First-principles data

near-interfacial nitrogen vacancy in the Al$_{2}$O$_{3}$/GaN(0001) system, 4.1 Å into the GaN from interface 1, the Ga face, (0001), of GaN against Al2O3, at a site bonded to 4 Ga / HISS (remark: one site in one model; the same calculation in HSE06 missed its lab check) / E$_{t}$ − E$_{v}$ (+3/+1), GaN 0.90 eV / E$_{t}$ − E$_{v}$ (+1/0), GaN 3.49 eV / E$_{t}$ − E$_{v}$ (0/-1), GaN 3.54 eV
clean tungsten (110) surface, reaction Hf(NO3)4 → HfN4O12* (with its ring open) at a full inhibitor layer of (dimethylamino)trimethylsilane (bound by SiMe3(NMe2) → SiC5H14N* + ½ H2; 2.0 per nm²), less one molecule per cell,, 1.48 nm² cell, gas at 10 Pa / transition-state theory on r2SCAN+rVV10 (remark: not checked against measurements; an upper limit; other bonds change too; with estimated vibrations) / log10(net TOF / s⁻¹) at 150 °C, without competing reactions 4.1 / log10(net TOF / s⁻¹) at 250 °C, without competing reactions 4.0 / log10(net TOF / s⁻¹) at 350 °C, without competing reactions 4.0
adsorbate-free monoclinic WO$_{3}$(001) surface, ordered monolayer of the alcohol C18H38O (R-OH → RO* + H*, R = octadecyl, H* on a surface anion), 3.69 molecules per nm², 2 per cell / optB88-vdW on rev-vdW-DF2 geometries (remark: this kind of calculation missed its lab check; such changes were mostly too negative; protons moved, so the layer isn't quite the equation's product) / vacuum level shift ΔE$_{vac}$ on coating, excluding band bending -1.81 eV
gas-phase dissociation GeMe3(NEtMe) → GeMe2(NEtMe) + CH3 / r2SCAN-D4//ωB97X-D3(BJ) (remark: not checked against measurements) / bond dissociation energy at 0 K 2.95 eV
amorphous indium-zinc oxide (1:3 In:Zn), O atom (bonded to 1 In and 4 Zn at 2.04 to 2.45 Å), defect-free, quenched sample 2 / r²SCAN (remark: such values missed their lab check; a learned potential made the glass) / ¹⁷O C_Q -3.01 MHz / EFG asymmetry parameter η 0.65
Si(CH$_{3}$)$_{3}$(N(C(CH$_{3}$)(NCH$_{3}$))(CH$_{3}$)) adsorbate on a Cu(111) slab / detailed balance with unit sticking on rev-vdW-DF2 (remark: this method missed its lab check on binding energies) / log10(k$_{des}$/s⁻¹) at 200 °C 9.5 / log10(k$_{des}$/s⁻¹) at 300 °C 11.2 / log10(k$_{des}$/s⁻¹) at 400 °C 12.3
a shorted capacitor of tetragonal (P4mm) BaTiO3 (001) between RuO2-ended SrRuO3(001) electrodes, 21 cation planes thick, ending in BaO, cubic perovskite SrRuO3 strained to fit the film, abrupt single-domain model, at the interface that the polarization points toward / r2SCAN+rVV10 (remark: not checked against measurements) / areal density of Ba(film)–Ru(electrode) contacts 25.4 per nm² / shortest distance from a film barium atom to an electrode ruthenium atom 3.41 Å / average Ba(film)–Ru(electrode) bond length 3.41 Å / areal density of Ba(film)–Sr(electrode) contacts 6.4 per nm² / shortest distance from a film barium atom to an electrode strontium atom 3.93 Å / average Ba(film)–Sr(electrode) bond length 3.93 Å
amorphous silicon oxycarbide with 9% C and no H (modelled as Si42C10O64), one HCl molecule, at one cell's lowest site, centred 3.29 Å from the nearest atom of the undisturbed glass, closest contact H to O 2.17 Å, at rest / r2SCAN+rVV10 (remark: the glass is a bond-switching model; for the intact gas, which may also react with the glass) / net Bader charge on the molecule 0.01 e / internuclear distance of the molecule's bond 1.289 Å / maximum atomic displacement of the glass 0.26 Å / glass-network distortion energy ΔE$_{dist}$ 0.02 eV
EtSH adsorbed on amorphous InGaZnO4 with 6.9 OH per nm², coverage 0.86 per nm², intact / RPBE-D3//r2SCAN+rVV10 (remark: not checked against measurements; one small patch, and a learned potential made the glass; the surface is metastable, as it has a lower form) / adsorption energy E$_{ads}$ (negative = exothermic) -0.63 eV
vacuum-separated ZrO$_{2}$ (110) slab containing 8 cation layers and constructed from the monoclinic structure (space group P21/c), with 3 × (O replaced by NH) on each face per 39 Å² cell / r2SCAN on r2SCAN+rVV10 geometries (remark: not checked against measurements) / surface energy σ (mean of both faces, relative to the crystal and free NH3 and H2O at 0 K) 2.93 J/m² / E$_{form}$ referenced to monoclinic P21/c bulk and free molecular NH$_{3}$ and H$_{2}$O at 0 K 881.8 meV per cation / reaction energy relative to the bare film per O replaced by NH, with NH$_{3}$ consumed and H$_{2}$O released (negative if favorable) 1.155 eV
amorphous 1:3:6 indium-gallium-zinc oxide, Zn atom (bonded to 4 O; 2.92 Å from the defect) at interstitial H (charge +1; as a hydroxyl; nearest metals Zn at 2.5 Å, Zn at 2.7 Å, In at 2.7 Å, Zn at 2.7 Å and Ga at 2.8 Å) / HSE06 on r2SCAN geometries (remark: such values missed their lab check; a learned potential made the glass; includes a lasting rearrangement of the glass) / ⁶⁷Zn quadrupolar coupling constant C_Q 21.8 MHz
a-Si$_{3}$N$_{4}$ (NH$_{2}$ areal density = 4.3 nm⁻², NH areal density = 4.3 nm⁻²), etch step (*N)3Si(NH2) + HCl(g) → (*N)3SiCl + NH3(g) (HCl replacing NH2), at the Si that starts bonded to N at 1.72, N at 1.75, N at 1.77 and N at 1.77 Å, whose 1.72 Å bond breaks, 1.16 nm² cell / HSE06-D3(BJ)//r2SCAN+rVV10 (remark: its edge-sharing tetrahedra may be unusually reactive; one patch of a glass that a learned potential made; one site of one small amorphous model; the surface is metastable, as it has a lower form) / calculated HOMO–LUMO gap of the thin slab after the step (including surface states, any gaseous product removed) 4.55 eV / slab HOMO energy vs. vacuum after reaction, with any gas-phase product removed -5.47 eV / E$_{LUMO}$ − E$_{vac}$ of the slab (after the step, any gaseous product desorbed) -0.92 eV
cubic gallium phosphide, As at an interstitial site / HSE06 (remark: a lower state may be missing; this method missed its lab check on levels) / zero-phonon energy for hole capture at a centre of charge -1 1.35 eV / structural relaxation energy after a defect of charge -1 captures a hole 0.23 eV / average phonon energy ⟨ħω⟩ for hole trapping at a defect of charge -1 26 meV / lower limit of the Huang-Rhys parameter for hole capture at q = -1 8.6 / classical barrier ΔE$_{b}$ for non-radiative hole capture in the -1 charge state 1.40 eV / emission peak energy for radiative hole capture in charge state -1 1.13 eV
ruthenium in P6$_{3}$/mmc, silicon on a ruthenium site at an I1-type (0001) stacking fault / PBEsol on r2SCAN geometries (remark: not checked against measurements) / ΔE$_{seg}$ (site adjacent to the fault plane, nearest position, negative = segregation favored) -0.205 eV / ΔE$_{seg}$ (most favorable site near the fault, negative = segregation favored) -0.204 eV
a-HfO$_{2}$ with OH coverage of 6.7 nm⁻², surface Hf atom (bonded to 6 O, and to Cl of the adsorbate; 1.3 Å below the adsorbate-free surface's top heavy atom) beside reacted Si(nPr)Cl3 (split into C3H7Cl2Si (on O) and Cl (on Hf)), coverage 0.84 per nm² / r2SCAN ΔSCF on r2SCAN+rVV10 geometries (remark: its lab check passed, but had no case like this; one small patch, and a learned potential made the glass; its calibration, in a metal, may not carry over; other products may be lower; less sure for a transition metal in a compound) / Hf 4f7/2 core-electron binding energy (CEBE) from the adsorbate-free substrate's vacuum level on a scale anchored to one measured line 21.46 eV
diamond cubic Si in Fd-3m, vacancy of Si, charge +1, spin 1/2, about D2d symmetry, nucleus: Si with 4 Si at 2.34 to 2.39 Å, 2.35 Å from the atom with the most spin, mean of 8 alike / HSE06 (remark: the ground state is unsure; may not be the lowest state of this charge; not fully relaxed; not the lowest state that a search found; the isotropic part lacks core polarization) / ²⁹Si Fermi contact term -7.48 MHz / ²⁹Si anisotropic hyperfine parameter b (with A∥ = a + 2b) -2.67 MHz
clean (010)-oriented NiSi surface (Pnma convention, b shorter than a and c), surface Si atom (bonded to 4 Ni and Si, and to F of the adsorbate; 0.1 Å above the adsorbate-free surface's top heavy atom; one of 2 alike) beside reacted MoF6 (split into F4Mo (on Ni and Si) and 2 × F (on Si)), coverage 0.89 per nm² / r2SCAN ΔSCF on r2SCAN+rVV10 geometries (remark: its lab check passed, but had no case like this; the thin slab distorts; the surface is metastable, as it has a lower form; other products may be lower) / Si 2p3/2 core-electron binding energy (CEBE) from E$_{F}$ on a scale anchored to one measured line 100.11 eV / Si 2p3/2 core-level shift with respect to the substrate line 0.54 eV / initial-state component of the Si 2p3/2 binding energy shift with respect to the substrate line 0.28 eV / Si 2p3/2 XPS shift due to final-state effects, measured from the substrate's own peak 0.26 eV
tantalum in Im$\bar{3}$m, freestanding [111]-oriented nanowire, 1.24 nm in diameter,, 19 atoms per repeat / r²SCAN (remark: magnetic here, unlike the bulk, perhaps spuriously; functionals differ widely on its moments) / g(E$_{F}$), electronic density of states per atom at the Fermi level 1.15 states/(eV atom)
amorphous 1:1:2 indium-gallium-zinc oxide, O atom (bonded to 1 In and 3 Zn; 2.97 Å from the defect) at an O vacancy (charge 0; the missing O was bonded to 2 In and 2 Zn; nearest metals Zn at 1.7 Å, In at 1.8 Å, In at 2.5 Å, Zn at 2.6 Å and Zn at 3.5 Å) / r²SCAN (remark: not checked against measurements; a learned potential made the glass; with the core hole its sign may differ) / initial-state oxygen 1s core-electron binding energy minus its mean value in the film without defects 0.20 eV / defect-induced initial-state shift in the O 1s binding energy of the same atom 0.19 eV
dipolar dissociation (DD) channel e⁻ + BBr$_{2}$(SH) → [SH]⁻ + [BBr$_{2}$]⁺ + e⁻ (gas phase) / B2GP-PLYP-D3(BJ)//ωB97X-D3(BJ) (remark: not checked against measurements) / thermodynamic threshold (T = 0 K) 9.29 eV
cyclo[CH2CH2CH2CHCH] adsorbed on Al/Ni-terminated NiAl(110) / detailed balance with unit sticking on optB88-vdW//rev-vdW-DF2 (remark: the same calculation in rev-vdW-DF2 missed its lab check on binding energies) / log10(k$_{des}$/s⁻¹) at 200 °C 10.3 / log10(k$_{des}$/s⁻¹) at 300 °C 11.2 / log10(k$_{des}$/s⁻¹) at 400 °C 11.9
gaseous InBr3(thf), name: tribromo(tetrahydrofuran)indium / binary-encounter-Bethe (BEB) theory on Hartree-Fock orbitals with an ωB97M-V threshold (remark: not checked against measurements) / total electron impact ionisation cross-section at 12 eV 1.27 Å² / total electron impact ionisation cross-section at 15 eV 4.69 Å² / total electron impact ionisation cross-section at 20 eV 10.6 Å² / total electron impact ionisation cross-section at 30 eV 18.4 Å² / total electron impact ionisation cross-section at 50 eV 24.8 Å² / total electron impact ionisation cross-section at 70 eV 26.0 Å²
hydroxylated α-Al2O3(0001), with 15.3 bridging OH per nm², band of the O-H stretch of hydrogen-bonded OH bonded to two Al (the higher in wavenumber of 2 such; one mode per cell) at the reacting site after the step O-H* + SiMe3(NMe2) → O-SiMe3* + HNMe2, 1.4 nm² cell / rev-vdW-DF2 (remark: not checked against measurements; the product may have lower forms) / infrared intensity I$_{⊥}$ (per cell, field perpendicular to the surface plane) 0.5 km/mol
Nb-substituted In$_{2}$O$_{3}$ (Ia-3, 6.25% of the In sublattice, dopant concentration 1.9×10²¹ cm⁻³), periodic array of neutral dopants, site beside 6 O, at the undoped r2SCAN lattice, site symmetry 2, no spin-orbit coupling / TASK on r2SCAN geometries (remark: not checked against measurements; another form is close in energy, and other methods may prefer it) / dopant-induced VB edge shift (host-core reference) -0.123 eV / unfolded spectral weight of the valence band maximum 87 % / niobium character of the valence band edge 0.2 % / VBM exchange splitting ΔE$_{ex}$ (minority − majority) 0.009 eV / ΔE$_{CBM}$ (doped minus undoped, host cores aligned) 0.029 eV / CBM spectral weight 96 %